Calculated properties

Calculations on CoCp(CO)2 adsorbed on Co/Si-terminated CoSi(100) precovered with 15.4 H per nm² (1.56 nm² of surface per periodic cell) with optB88-vdW//rev-vdW-DF2 (remark: the same calculation in rev-vdW-DF2 missed its lab check on clean surfaces) yield an adsorption energy (negative values indicate binding) of -1.49 eV and an adsorption energy relative to that on the clean surface (positive = destabilized) of 0.78 eV.

Calculations on Ge at the Σ7 (321)[-111] symmetric tilt grain boundary in bcc Mo (solute on the Mo site 0.8 Å away from the interface plane, boundary area of 0.93 nm² per solute atom) with DFT-r2SCAN (remark: this method missed its lab check) yield an energy change on moving the solute from a substitutional site in bulk Mo to the segregation site of -0.43 eV.

Calculations on the gas-phase abstraction Ru(cymene)(chd) + OH → Ru(cyclo[CH2CHCHCHCHCH])(cymene) + H2O (chd: 1,3-cyclohexadiene, cymene: p-cymene) with r2SCAN-D4//ωB97X-D3(BJ) (remark: the same calculation in ωB97M-V missed its lab check on transition metals' reaction enthalpies) yield an enthalpy change from reactants to products at 298 K of -134.5 kJ/mol.

With HSE06 ΔSCF on r2SCAN geometries, we obtain for a Ta–vacancy defect pair (TaZr–VO) in monoclinic ZrO2 (P2_1/c) (charge +1, on the O site with 4 Zr at 2.15 to 2.27 Å, atom: O with 1 Ta at 1.94 Å and 2 Zr at 2.15 to 2.18 Å, 1.9 Å from the defect) (remark: such values missed their lab check) an oxygen 1s core-electron binding energy minus its value at the same site in the defect-free lattice of 0.60 eV and an O 1s core-level binding energy shift relative to the average over O sites in the perfect crystal of 0.35 eV.

With PBEsol on HSE06 geometries, we obtain for Au in an interstitial position (Au_i) in wurtzite GaN (charge +2, spin 1/2, about Cs symmetry, nucleus: Ga with 4 N at 1.90 to 2.01 Å and 1 Ga at 2.73 Å, 5.69 Å from the atom with the most spin) a N↑ − N↓ in the atom's Voronoi cell of 0.000 electrons.

With r2SCAN+rVV10, we obtain for polar orthorhombic (Pca21) HfO2 with Al on 12.5% of the cation sites and compensating vacancies on 3.12% of the O sites ((001) film at -2% biaxial strain, one quasi-random Hf28Al4O62 cell, uniform polarization reversal with oxygen crossing the cation planes, through Pbcm) (remark: a more distorted form of the stress-free polar phase is lower) an average anion displacement relative to the cations of 0.849 Å and a path-averaged effective charge of an anion of -2.00 e.

With DFT (LDA), we obtain for an antiparallel bilayer of CdI2-type ZnBr2 on ZrS2 sliding from AbC AcB to AbC BaC stacking (anion positions in capital letters, lowest plane first, strained to remove the lattice mismatch) (remark: not checked against measurements) a maximum interlayer shear stress for sliding out of AbC AcB stacking of 351 MPa.

With PBEsol ΔSCF on r2SCAN+rVV10 geometries, we obtain for a surface Pd atom (bonded to 9 Pd, and to N of the adsorbate; 0.1 Å above the adsorbate-free surface's top heavy atom) beside reacted SiH(NMe2)3 (split into C6H18N3Si (on Pd) and H (on Pd)) on clean Pd(111) (θ = 0.95 nm⁻²) (remark: its lab check passed, but had no case like this; other products may be lower) a Pd 3d5/2 binding energy (referenced to the Fermi level, calibrated to one measured line) of 335.38 eV and a ΔBE(Pd 3d5/2) vs. the substrate peak of 0.29 eV.

With r2SCAN with semicore states, we obtain for a Ga atom (bonded to 4 O at 1.80 to 1.92 Å) in amorphous InGaO_x (In/Ga = 1/1) (quenched sample no. 6, free of defects) (remark: such values missed their lab check; a learned potential made the glass; the sign means little, as η is near 1) a C_Q(⁷¹Ga) of -28.2 MHz.

With PBE0-D3(BJ)/SMD//B3LYP-D4, we obtain for Si-Si bond breaking in SiF2-Si by HF/H3O⁺ in water, edge site, ten-atom Si cage with H termination, (100)-face cluster model (associative route in 1 M pre-associated etchant with 3 extra explicit solvent waters) (remark: this method missed its lab check; no saddle was found, so a constrained structure stands in for it) a free energy of the second transition state (Si–Si bond breaking) with respect to the isolated reactants at 25 °C of 105.2 kJ/mol.

With r2SCAN on r2SCAN+rVV10 geometries, we obtain for the reaction Mg-O + NH3 → Mg-NH2 + H-O of one molecule with one Mg-O bond in vitreous CaMgSi2O6 (at one 2.1 Å bond picked for a low transition state, with the attacked Mg bonded to 5 O, and the leaving O to 1 Si, 2 Mg and 1 Ca at angles of 94°, 96° and 163° to the bond) (remark: barely checked against measurements; a learned potential made the glass; other bonds change too; probably about 0.2 eV too low, to judge by coupled cluster on molecules; the search is unsure in glasses with a metal) a saddle-point energy (isolated molecule + pristine glass taken as zero) of 1.09 eV and a transition-state energy above the molecule's lowest state beside the bond of 1.30 eV.

With HSE06 ΔSCF on r2SCAN+rVV10 geometries, we obtain for a C atom (bonded to 3 H and N; one of 10 alike) of intact adsorbed Ta(NMe2)5 on Si(100)-(2×1), with one F on each dimer atom (coverage 0.85 per nm²) (remark: not checked against measurements; at best metastable, as a reacted form is lower) a C 1s core-level shift referenced to C with 3 H neighbours and one N neighbour in Ta(NMe2)5 vapour of 0.36 eV.

With ωB97X-D3(BJ), we obtain for gaseous Hf(CH2SiH2CH2SiH2(cyclo[CHCHCHCHCH]))(N(CH3)2)3 a dipole moment of 2.42 D.

Calculations on Ta in an interstitial position (Ta_i) in α-Al2O3 (R-3c) (charge 0, spin 1/2, about C1 symmetry, nucleus: Al with 5 O at 1.78 to 2.06 Å, 2.31 Å from the atom with the most spin) with DD-PBE0 on HSE06 geometries yield an e²qQ/h of ²⁷Al of -11.9 MHz and a N↑ − N↓ in the atom's Voronoi cell of 0.015 electrons.

With DD-r2SCAN, we obtain for substitutional Ag (AgGe) in alpha-Ge (ground-state structure at each charge state q) (remark: the spin is unsure) a one third of the trace of the isotropic elastic dipole tensor, Tr(P)/3, in the 0 charge state (positive if the defect expands the lattice) of 2.8 eV.

With transition-state theory on HSE06-D3(BJ)//r2SCAN+rVV10, we obtain for the reaction O-H* + ZnEt2 → O-ZnEt* + C2H6 (first ligand exchange) on Si0.5Ge0.5(100):OH,H with OH bonded to each dimer Si and H to each dimer Ge, on alternate sides of the row (cell cross-section 1.22 nm² parallel to the surface) (remark: r2SCAN+rVV10 missed its lab check on barriers; one random arrangement of the alloy) a log10 of the number of barrier crossings per second per free site from the gas at 1 Torr, 100 °C of 0.3, a log10 of the number of barrier crossings per second per free site from the gas at 1 Torr, 200 °C of 0.2, a log10 of the number of barrier crossings per second per free site from the gas at 1 Torr, 300 °C of 0.2, a log10 of the number of barrier crossings per second per free site from the gas at 1 Torr, 400 °C of 0.1, a log₁₀ of the first-order rate constant for reaction from the adsorbed state, in s⁻¹, at 100 °C of 2.7 and a log₁₀ of the first-order rate constant for reaction from the adsorbed state, in s⁻¹, at 200 °C of 4.8.

Calculations on a Cl atom (in a molecule with no bond to the surface; bonded to Cl; accepting an H bond from N) of intact adsorbed Cl2 on NH2- and NH-covered beta-phase Si3N4(0001) (6.0 and 6.0 per nm², respectively) (θ = 0.67 nm⁻²) with r2SCAN on r2SCAN+rVV10 geometries yield a ground-state q_Bader(Cl) of -0.04 e.

With rev-vdW-DF2//r2SCAN+rVV10, we obtain for the reaction Zr* + 4 F* + 2 SiI4(g) → Zr vacancy + ZrF2I2(g) + 2 SiFI3(g) at a top Zr atom (originally bonded to 6 F) on β-ZrF4(-111) (1.80 nm² cell) (remark: r2SCAN+rVV10 missed its lab check on which materials etch) an overall reaction energy per atom removed of 1.74 eV.

Calculations on a Mg–vacancy defect pair (MgAl–VN) in wurtzite AlN (charge +1, spin 1/2, about Cs symmetry, nucleus: Al with 4 N at 1.87 to 1.92 Å, 2.98 Å from the atom with the most spin, mean of 2 alike) with PBEsol on HSE06 geometries (remark: the isotropic part lacks core polarization) yield a ²⁷Al isotropic hyperfine coupling constant of 7.97 MHz and a b(²⁷Al) = (A∥ − A_iso)/2 of 0.56 MHz.

Calculations on the gas-phase abstraction reaction of MoCl4 with GeH3 to give MoCl3 and GeH3Cl with ωB97M-V//ωB97X-D3(BJ) (remark: this method missed its lab check on activation energies) yield a transition-state enthalpy relative to the free reactants at 298 K for the quartet pathway of -30.7 kJ/mol.

Calculations on a P–vacancy defect pair (PSi–VC) in beta-SiC (3C polytype, charge +2, spin 1/2, about C3v symmetry, nucleus: P with 3 C at 1.82 Å, part of the defect and with the most spin) with PBEsol on HSE06 geometries (remark: the isotropic part lacks core polarization; in a test radical the isotropic part was over 25% off the all-electron value) yield an isotropic component of the phosphorus-31 hyperfine tensor of 904 MHz and an anisotropic part of the ³¹P hyperfine tensor, (A∥ − a_iso)/2 of 121 MHz.

Calculations on O on C's site next to S on C's site in C (Fd-3m) (charge +1, spin 1/2, about Cs symmetry, nucleus: C with 4 C at 1.48 to 1.55 Å, 1.48 Å from the atom with the most spin, mean of 2 alike) with r2SCAN on HSE06 geometries yield a N↑ − N↓ in the atom's Voronoi cell of -0.005 electrons.

With harmonic transition-state theory on r2SCAN+rVV10//rev-vdW-DF2, we obtain for the reaction Sc(Me-amd)Cp2* → Sc(Me-amd)(Cp)* + (Cp)* on Sc/Si-terminated ScSi(010) (axes c < a < b) (Me-amd: N,N'-dimethylacetamidinate) (remark: the same calculation in rev-vdW-DF2 missed its lab check on barriers) a log10 of the reverse rate constant in s⁻¹ at 300 °C, per site at unit coverages of 4.6 and a reactive sticking coefficient at 300 °C (log10) of 0.0.

Calculations on MgZnO2 (Pmc21) with Mo on 6.25% of the Zn sites (1.3×10²¹ cm⁻³) (ordered alloy, periodic array of neutral dopants, at the undoped r2SCAN lattice, site symmetry 1, no spin-orbit coupling) with LAK on r2SCAN geometries (remark: not checked against measurements; another form is close in energy, and other methods may prefer it; its carriers are neither clearly free nor bound; the conduction band edge is ill-defined) yield a majority-spin energy shift due to doping of the lowest-lying state of the split conduction band bottom of -0.474 eV, a spectral weight of the lowest-energy component of the split conduction band edge Ec for majority-spin electrons of 51 %, a majority-spin energy shift due to doping of the second-lowest-lying level of the split conduction band bottom of 0.469 eV and a spectral weight of the second-lowest CBM-derived level (majority spin) of 43 %.